Simulation summary

Compound; Symmetry; Case; Functional; Remark; Result
Y8CoCu3S4; Cm; -; MACE-MPA-0 (machine-learned potential); -; "polycrystalline transverse sound velocity 2.771 km s⁻¹; Debye characteristic temperature from elastic data 330.4 K"
tetragonal WPd3 (100) surface; I4/mmm, tetragonal; 7.7 Å film; DFT (r2SCAN); -; "avg. NN distance rNN 2.607 Å; film thickness (nucleus to nucleus) 5.863 Å; minimum distance between any two atoms 2.570 Å"
GeTiTe3; -; I-on-Te substitution (I_Te) in a sheet, 1 in 24; DFT (r2SCAN); -; "separation of the outermost nuclei along the surface normal 4.045 Å; average distance from the dopant site to its 3 nearest neighbors 2.932 Å"
rhombohedral SrSbO3; R3, rhombohedral; -; DFT (PBEsol); -; highest Γ-point phonon frequency of the simulation cell 650.7 1/cm
rhombohedral Pt2PdSi4; R-3m, rhombohedral; Au-on-Pt substitution (Au_Pt), 1 in 8; N12; -; average DOS within approximately ±0.4 eV of the Fermi level 0.323 states/eV per atom
BeHfSi; P63/mmc; (11-20) surface, 3.7 Å film; DFT (PBEsol); -; E_surf 2.4 J/m²
Bi3GaS3Te2Se; Pm; -; r2SCAN+rVV10; -; ΔE_mix vs. Pm Bi3GaS3Te3 and Pm Bi3GaS3Se3 -0.244 meV/atom
Sc5As3; P63/mcm; neutral Sc vacancy (15-fold site), 48-atom cell; r2SCAN+SOC; -; average DOS within approximately ±0.4 eV of the Fermi level 0.723 states/eV per atom
trigonal Ti2SnO6 (10-11) surface; P-31m, trigonal; 12.4 Å film; optPBE-vdW; doubtful: it includes the strain energy of another functional's geometry; E_surf 1.0 J/m²
tetragonal Ta3Ru; P4/mmm, tetragonal; Au-on-Ru substitution (Au_Ru), 1 in 8; DFT (r2SCAN); -; average DOS within approximately ±0.4 eV of the Fermi level 0.559 states/eV per atom
trigonal Fr2ThI6 (10-10) surface; P-3m1, trigonal; 14.5 Å film; DFT (LDA); doubtful: it includes the strain energy of another functional's geometry; E_surf 0.1 J/m²
rhombohedral AgSnCl3 (0001) surface; R-3, rhombohedral; 12.0 Å film; hybrid DFT (HSE06); -; conduction band minimum below the vacuum level 3.3 eV
tetragonal LaCo4B4; P42/n, tetragonal; Sr-on-La substitution (Sr_La), 1 in 4; r2SCAN+SOC; -; average DOS within approximately ±0.4 eV of the Fermi level 0.495 states/eV per atom
orthorhombic Fe14CoGe; Cmmm, orthorhombic; neutral Fe vacancy defect (Vac_Fe) (site 3 of 6), 32-atom cell, from the pure elements; DFT (r2SCAN); -; defect formation energy 2.3 eV
MoSi2; -; (101) film, about 12 Å thick, with Ge for the outermost Si; PBEsol+SOC; -; workfunction 4.9 eV
Au; R-3m; -; optPBE-vdW; -; "average DOS within approximately ±0.2 eV of the Fermi level 0.299 states/eV per atom; ⟨vF⟩ 12.88 10⁵ m/s"